According to r2SCAN+rVV10, a surface Rh atom (bonded to H and 9 Rh, and to P of the adsorbate; 0.1 Å above the adsorbate-free surface's top heavy atom; one of 2 alike) beside reacted PH3 (split into HP (on Rh) and 2 × H (on Rh)) on clean Rh(111) surface (θ = 1.01 nm⁻²) (remark: other products may be lower) has a Rh–H bond length of 1.79 Å, a smallest bond length d(Rh–Rh) of 2.68 Å, a largest bonded Rh–Rh distance of 2.80 Å and a length of the Rh-P bond to the adsorbed species of 2.20 Å.